First-principles data

Crystal	System	Theory	Remark	Result
Ta(OMe)5 adsorbed on bare Cu(111)	coverage 0.67 per nm², intact	r2SCAN+rVV10	this method missed its lab check; counts from the monomer, though the vapour can be largely dimers	adsorption energy, negative when adsorption is favourable -1.52 eV
IrF5* on Al/Ir-terminated IrAl(110)	-	optB88-vdW//rev-vdW-DF2	the same calculation in rev-vdW-DF2 missed its lab check; some starts fell apart, so it may be short-lived	surface binding energy of the adsorbate, Eb (negative if bound) -6.32 eV; formation energy, ΔE_form, using solid Ir, HF gas and H2 gas as references -0.37 eV
MeNH2 adsorbed on hydroxylated monoclinic ZrO2(-111), with 4.5 bridging OH per nm²	coverage 0.75 per nm², intact	RPBE-D3//r2SCAN+rVV10	not checked against measurements; a bond of the surface opens	adsorption energy, negative when adsorption is favourable -1.29 eV
octafluorocyclobutane adsorbed on bare RuAl(110)	coverage 1.00 per nm², intact	r2SCAN+rVV10	this method missed its lab check	adsorption energy, negative when adsorption is favourable -0.41 eV
GaEt3 adsorbed on Si0.5Ge0.5(100)-(2×1), with one Cl on each dimer atom	coverage 0.82 per nm², intact	ωB97M-V//r2SCAN+rVV10	not checked against measurements; one random arrangement of the alloy; at best metastable, as a reacted form is lower in r2SCAN+rVV10	adsorption energy, negative when adsorption is favourable -0.62 eV
benzene adsorbed on amorphous SiO2 with 2.1 OSiMe3 and 2.1 OH per nm²	coverage 0.69 per nm², intact	RPBE-D3//r2SCAN+rVV10	not checked against measurements; one small patch, and a learned potential made the glass; the surface is metastable, as it has a lower form	adsorption energy, negative when adsorption is favourable -0.43 eV
adsorbed Si3H8 on Si-terminated tetragonal MoSi2(112)	-	optB88-vdW//rev-vdW-DF2	the same calculation in rev-vdW-DF2 missed its lab check	surface binding energy of the adsorbate, Eb (negative if bound) -0.64 eV; E_f (vs. SiH4(g), H2(g)) -0.45 eV
Al(CH3)Cl2 adsorbed on Al-terminated γ-TiAl(110)	-	RPBE//rev-vdW-DF2	the same calculation in rev-vdW-DF2 missed its lab check	surface binding energy of the adsorbate, Eb (negative if bound) -0.96 eV; ΔE_form (ref. Al(s), CH4(g), HCl(g), H2(g)) -2.38 eV
TiBr4/α-Al2O3(0001) adsorption system, fluorinated surface with 15.3 bridging fluorine atoms/nm²	coverage 0.73 per nm², intact	ωB97M-V//r2SCAN+rVV10	not checked against measurements	adsorption energy, negative when adsorption is favourable -0.42 eV
SiH3CH3* on Si-terminated IrSi(011) (setting with b < a < c)	-	r2SCAN+rVV10//rev-vdW-DF2	the same calculation in rev-vdW-DF2 missed its lab check	surface binding energy of the adsorbate, Eb (negative if bound) -0.49 eV; formation energy referenced to gas-phase CH4, SiH4 and H2 -0.23 eV
AlCl3 adsorption on Si(100)-2×1 with a single F on each atom of every dimer	coverage 0.85 per nm², intact	CCSD(T)-corrected RPA+rSE//r2SCAN+rVV10	not checked against measurements; counts from the monomer, though the vapour can be largely dimers; at best metastable, as a reacted form is lower in r2SCAN+rVV10	adsorption energy, negative when adsorption is favourable -1.02 eV
Ir(acac)(CO)2 adsorbed on Ir(111) precovered with 5.6 CO per nm²	1.61 nm² cell, acac: acetylacetonate	optB88-vdW//rev-vdW-DF2	the same calculation in rev-vdW-DF2 missed its lab check on clean surfaces	surface binding energy of the adsorbate, Eb (negative if bound) -2.16 eV; shift in adsorption energy vs. the clean surface (positive if weaker) 0.84 eV
iPrOH adsorbed on bare β-Mo2N(001)	coverage 0.69 per nm², intact	rev-vdW-DF2	the same calculation in r2SCAN+rVV10 missed its lab check; the surface is metastable, as it has a lower form	adsorption energy, negative when adsorption is favourable -1.04 eV
CoCp(CO)2 adsorbed on Si-terminated CoSi2(111) precovered with 16.1 Si per nm²	1.49 nm² cell	RPBE//rev-vdW-DF2	the same calculation in rev-vdW-DF2 missed its lab check on clean surfaces	surface binding energy of the adsorbate, Eb (negative if bound) 0.39 eV; shift in adsorption energy vs. the clean surface (positive if weaker) 0.34 eV
Br atom adsorbed on the Si-terminated NbSi2(10-12) surface	-	RPBE//rev-vdW-DF2	the same calculation in rev-vdW-DF2 missed its lab check	surface binding energy of the adsorbate, Eb (negative if bound) -2.73 eV; E_f (vs. HBr(g), H2(g)) -1.14 eV
MoO2I/Mo(321) adsorption system	-	r2SCAN+rVV10//rev-vdW-DF2	the same calculation in rev-vdW-DF2 missed its lab check; some starts fell apart, so it may be short-lived	surface binding energy of the adsorbate, Eb (negative if bound) -7.42 eV; ΔE_form (ref. Mo(s), HI(g), H2O(g), H2(g)) -5.52 eV
SiH4 precursor or reactant on an unpassivated monoclinic HfO2(001) surface	coverage 0.95 per nm², intact	HSE06-D3//r2SCAN+rVV10	not checked against measurements; the surface is metastable, as it has a lower form; at best metastable, as a reacted form is lower in r2SCAN+rVV10; a bond of the surface opens	adsorption energy, negative when adsorption is favourable -1.75 eV
MoF6 on clean RuO2(110)	coverage 0.85 per nm², intact	rev-vdW-DF2	the same calculation in r2SCAN+rVV10 missed its lab check; at best metastable, as a reacted form is lower in r2SCAN+rVV10	adsorption energy, negative when adsorption is favourable -1.67 eV
H2 adsorption on Ge(100)-2×1 with a single H on each atom of every dimer	coverage 0.78 per nm², intact	rev-vdW-DF2//r2SCAN+rVV10	not checked against measurements	adsorption energy, negative when adsorption is favourable -0.05 eV
HNMe2 adsorbed on bare β-Ga2O3(010)	coverage 0.73 per nm², intact	ωB97M-V//r2SCAN+rVV10	the surface is metastable, as it has a lower form	adsorption energy, negative when adsorption is favourable -2.32 eV
adsorbed BH2N(C(CH3)(NCH3))(CH3) on the (10-15) surface of ruthenium	-	optB88-vdW//rev-vdW-DF2	the same calculation in rev-vdW-DF2 missed its lab check	surface binding energy of the adsorbate, Eb (negative if bound) -3.42 eV; formation energy with BH3(g), NH3(g), CH4(g) and H2(g) as reference species -0.34 eV
Sn(NMe2)4 adsorbed on amorphous Si3N4 with 4.3 NH2 and 4.3 NH per nm²	coverage 0.86 per nm², intact	rev-vdW-DF2//r2SCAN+rVV10	not checked against measurements; partly dissociated, with a bond stretched by over 18%; one small patch, and a learned potential made the glass; the surface is metastable, as it has a lower form; a bond of the surface opens	adsorption energy, negative when adsorption is favourable -1.51 eV
ZnEt2 adsorbed on fluorinated bixbyite In2O3(111), with 3.4 bridging F per nm²	coverage 0.56 per nm², intact	rev-vdW-DF2//r2SCAN+rVV10	not checked against measurements; at best metastable, as a reacted form is lower in r2SCAN+rVV10; a bond of the surface opens	adsorption energy, negative when adsorption is favourable -0.75 eV
MeSO3H adsorbed on TiN(111), with a full layer of O in the places of the next N, and H on one O in three	coverage 1.08 per nm², intact	vdW-DF2	not checked against measurements; an idealized termination; at best metastable, as a reacted form is lower in r2SCAN+rVV10	adsorption energy, negative when adsorption is favourable -0.94 eV
octafluorocyclobutane adsorbed on a free monolayer of h-BN	coverage 0.74 per nm², intact	r2SCAN+rVV10	not checked against measurements	adsorption energy, negative when adsorption is favourable -0.33 eV
CO(ads) on O-precovered Rh(211) with an O areal density of 7.5 × 10^14 cm⁻²	1.07 nm² cell	RPBE//rev-vdW-DF2	the same calculation in rev-vdW-DF2 missed its lab check on clean surfaces	surface binding energy of the adsorbate, Eb (negative if bound) -1.21 eV; shift in adsorption energy vs. the clean surface (positive if weaker) 0.54 eV
NH3 on the (101) face of fluorinated anatase TiO2 with 5.2 terminal F and 5.2 bridging F per nm²	coverage 0.86 per nm², intact	RPA+rSE@PBEsol//r2SCAN+rVV10	not checked against measurements	adsorption energy, negative when adsorption is favourable -0.77 eV
cyclo[CH(CH2CH3)CH2CH2CH2CH2]/CsCl-type RuSi(110) (Ru/Si termination)	-	optB88-vdW//rev-vdW-DF2	the same calculation in rev-vdW-DF2 missed its lab check	surface binding energy of the adsorbate, Eb (negative if bound) -0.84 eV; E_f (vs. CH4(g), H2(g)) 3.81 eV
HF on the AlN(0001) surface with 3/4 ML OH and 1/4 ML H2O on the top Al atoms	coverage 1.00 per nm², intact	RPBE-D3//r2SCAN+rVV10	not checked against measurements; the slab has an unscreened polarization field; the surface is metastable, as it has a lower form; at best metastable, as a reacted form is lower in r2SCAN+rVV10	adsorption energy, negative when adsorption is favourable -0.70 eV
SiF3N(CH3)2 on Si-terminated TaSi2(10-12)	-	rev-vdW-DF2	this method missed its lab check	surface binding energy of the adsorbate, Eb (negative if bound) -0.58 eV; formation energy relative to CH4(g), NH3(g), SiH4(g), HF(g) and H2(g) -3.15 eV
CF4/W(110) adsorption system	-	rev-vdW-DF2	this method missed its lab check	surface binding energy of the adsorbate, Eb (negative if bound) -0.14 eV; formation energy referenced to gas-phase HF, CH4 and H2 2.37 eV
SiHCl3 adsorbed on Ni-terminated δ-Ni2Si(100) (axes b < a < c)	-	RPBE//rev-vdW-DF2	the same calculation in rev-vdW-DF2 missed its lab check; some starts fell apart, so it may be short-lived	surface binding energy of the adsorbate, Eb (negative if bound) -0.62 eV; formation energy referenced to gas-phase HCl, SiH4 and H2 -2.76 eV